Calculated properties

TaRb3O4 (Pnma, No. 62), gap: HSE06, wavelength: 420, thickness: 500
functional: r2SCAN+rVV10
calculated Kane parameter E_p for the transition across the lowest direct bandgap: 0.00 eV

Pd2Ga (Pnma)
functional: r2SCAN+rVV10
magnetization M: 0.0 μ_B/atom

K2NiS2 (Ibam)
functional: r2SCAN+rVV10
formation energy: -1.0 eV atom⁻¹

RbBF4 (I41/amd)
functional: r2SCAN+rVV10
min. optical phonon freq. (Γ point): 21 cm⁻¹
highest zone-centre phonon wavenumber with the longitudinal-optical (LO) correction: 1165 cm⁻¹

ZnBa2TeO6 (R-3m, No. 166)
functional: r²SCAN
m*_DOS,e: 0.40 m₀
smallest principal value of the conduction-band effective mass tensor: 0.34 m₀
heaviest principal electron mass: 0.62 m₀
vertical energy gap from the conduction band edge to the next band up: 1.83 eV
m*_DOS,h: 7.17 m₀
smallest principal effective mass of holes: 2.10 m₀

BiRhZr (F-43m, No. 216)
functional: PBEsol, Reuss's bound at 300 K
bulk modulus in the Reuss approximation at 300 K calculated with the PBEsol functional: 133 GPa

USc2O5F2 (P4/mmm, No. 123)
functional: HSE06
calculated energy gap: 3.7 eV

Y3NaSiS7 (P63, No. 173)
functional: r2SCAN+rVV10
highest piezoelectric coupling k² for thickness-longitudinal vibration: 17.7 %
maximum longitudinal piezoelectric strain coefficient: 40.5 pC/N
maximum longitudinal piezoelectric constant e_33: 1.77 C m⁻²
maximum e31,f: 1.47 C m⁻²
maximum piezoelectric voltage constant g_33: 167.0 mV m/N
(e31,f²/ε)_max: 11.1 GPa

ZnAl2S4 (Fd-3m)
functional: r²SCAN
highest hole effective mass in any crystal direction: 0.75 m₀
vertical energy spacing from the valence band edge to the next band below: 0.40 eV
smallest vertical gap to the next band up among states near the conduction band edge: 0.00 eV
minimum splitting between the top two valence bands near the VBM: 0.00 eV

K3AgF4 (Pm-3m)
functional: r²SCAN
average volume per atom: 18 A^3/atom

SnRbCsO3 (C2/c, No. 15)
functional: HSE06
calculated energy gap: 3.8 eV

HgSr2Ba2 (I4/mmm, No. 139)
functional: r²SCAN
formation energy: -0.2 eV atom⁻¹

Cu2Mg2GeSi (P4mm, No. 99)
functional: phonons alone in PBEsol, at 300 K
electron mean free path λ (300 K): 16.4 nm

Ag2ZnI4 (silver zinc iodide) (Pmn21, No. 31)
functional: r2SCAN+rVV10
m*_DOS,e: 0.25 m₀
smallest principal value of the conduction-band effective mass tensor: 0.23 m₀
heaviest principal electron mass: 0.29 m₀
vertical energy gap from the conduction band edge to the next band up: 0.84 eV
m*_DOS,h: 1.48 m₀
smallest principal effective mass of holes: 0.79 m₀

Ac2ZnO4 (I4/mmm)
functional: r²SCAN
magnetization M: 0.0 μ_B/atom

Rh3Te4 (C2/m, No. 12)
functional: r²SCAN
formation energy: -0.4 eV atom⁻¹